Formula; Case; Method; Remark; E_ads for reactive adsorption from the gas phase (negative if exothermic) [eV]
SiMe3Cl adsorbed on AlN(0001), with three F for every four top Al atoms; coverage 1.00 per nm², reacted: split into SiC3H9 (on F) and Cl (on Al), 1 Si-Cl bond opened; RPBE-D3//r2SCAN+rVV10; "not checked against measurements; the slab has an unscreened polarization field; other products may be lower"; -1.90
Ti(OiPr)4 adsorbed on Ge(100)-(2×1), with one OH and one H on each dimer, and every OH on the same side of the row; coverage 0.39 per nm², reacted: TiC12H29O5 (with OH from the surface, on Ge); RPBE-D3//r2SCAN+rVV10; "not checked against measurements; other products may be lower"; -0.97
acetylacetone (enol) adsorbed on bare monoclinic ZrO2(001); coverage 0.93 per nm², reacted: split into C5H7O2 (on Zr) and H (on O), 1 O-H bond opened; ωB97M-V//r2SCAN+rVV10; "the surface is metastable, as it has a lower form; other products may be lower"; -4.15
WF6/amorphous HfO2 adsorption system with a bare substrate; coverage 0.84 per nm², reacted: split into WF5 (on Hf and O) and F (on Hf), 1 W-F bond opened; RPBE-D3//r2SCAN+rVV10; "not checked against measurements; one small patch, and a learned potential made the glass; other products may be lower"; -2.04
ZnEt2 adsorbed on GaN(0001), with H on three in four of the top Ga atoms; coverage 0.95 per nm², reacted: split into ZnC2H5 (on H) and C2H5 (on Ga), 1 Zn-C bond opened; RPBE-D3//r2SCAN+rVV10; "not checked against measurements; the slab has an unscreened polarization field; other products may be lower"; -1.94
ZnEt2 adsorbed on bare β-Si3N4(10-10); coverage 0.76 per nm², reacted: split into ZnC2H5 (on N) and C2H5 (on Si), 1 Zn-C bond opened; RPBE-D3//r2SCAN+rVV10; "not checked against measurements; other products may be lower"; -4.65
MoO2Cl2 on a clean Si(111) slab with a (2×2) adatom–rest-atom structure; coverage 0.65 per nm², reacted: split into MoO2Cl (on Si) and Cl (on Si), 1 Mo-Cl bond opened; RPBE-D3//r2SCAN+rVV10; "the same calculation in r2SCAN+rVV10 missed its lab check; other products may be lower"; -3.14
Sn(NMe2)4 adsorbed on hydroxylated wurtzite ZnO(10-10), with 3.0 terminal OH, 3.0 bridging OH and 3.0 H2O per nm²; coverage 0.75 per nm², reacted: SnC8H25N4 (with H from the surface, on O); rev-vdW-DF2//r2SCAN+rVV10; "not checked against measurements; other products may be lower"; -1.28